According to r²SCAN, Ca2Pd3(101) in No. 127 (t_film = 10.7 Å) has a work function of 3.0 eV. At the MS0 level, a neutral V_Zr center (site 2 of 4) in HfZr4TiN6 in No. 156 (36-atom host supercell, chemical potentials taken from the elemental phases) (remark: doubtful: it includes the strain energy of another functional's geometry) shows a formation energy of 2.7 eV. According to r²SCAN, P substituting for Si in Sr3VSi2O8 in P-3m1 (1 in 6) has a calculated widest gap near the Fermi level of 1.844 eV and a calculated gap between filled and empty levels of 0.000 eV. At the LDA level, a Pb_Hf center in cotunnite HfO2 (substitution level 1/8) (remark: doubtful: it includes the strain energy of another functional's geometry) shows a substitution energy of 8.9 eV. According to HSE06, CrCdO6I(11-20) in No. 149 (t_film = 10.2 Å) (remark: not the ground state) has a net magnetic moment of 0.2 μB per atom. According to r2SCAN+D3(BJ), an Ir_Cd center in Cu2CdSnTe4 in No. 121 (substitution level 1/4) (remark: doubtful) has a net spin moment of the cell of 0.500 μB and a largest spin moment on one atom of 0.181 μB. According to r²SCAN, O substituting for N (next to 4 Hf and 2 Zr) in HfZr3TiN5 in I4mm (1 in 25) has a substitution energy of -1.1 eV. At the r2SCAN+SOC level, a Ti_Sc center (site 3 of 4) in YSc4InN6 in No. 156 (substitution level 1/12) shows a calculated widest gap near the Fermi level of 0.624 eV and a calculated gap between filled and empty levels of 0.000 eV. According to r²SCAN, Fe4Co3Ni in No. 47 has a net magnetic moment of 2.3 μB per atom. According to HSE06+D3(BJ), a neutral V_Se center (site 3 of 5) in Hf2SnSSe5 in No. 156 (supercell size: 36 atoms) has a calculated widest gap near the Fermi level of 0.816 eV and a calculated gap between filled and empty levels of 0.816 eV. At the HSEsol level, BeZn3HgTe5 in P1 shows a calculated band gap of 1.9 eV. At the r²SCAN level, a N_O center in Ba2CoWO6 in No. 225 (16.7% N-doped) shows a density of states within about 0.4 eV of the Fermi level of 0.152 states/eV per atom, a spin polarisation near the Fermi level of -23.45 %, a net spin moment of the cell of 3.773 μB and a largest spin moment on one atom of 2.830 μB. At the HSE06 level, Pd13Sn2(100) in No. 2 (t_film = 9.0 Å) shows a work function of 4.8 eV. According to HSE06, Au substituting for Ag (4-fold site) in BaAg2BiP in P4/nmm (1 in 16) has a density of states within about 0.4 eV of the Fermi level of 0.193 states/eV per atom. At the HSE06 level, Ga substituting for Ni (next to 6 Te) in Ni2SbTe3 in P-3m1 (1 in 12) shows a substitution energy of 0.4 eV. At the r2SCAN+rVV10 level, a two-dimensional (2D) nanosheet of Sn2HfSiO6 in No. 146 (N = 2 layers) (remark: doubtful) shows an ionization potential of 5.1 eV.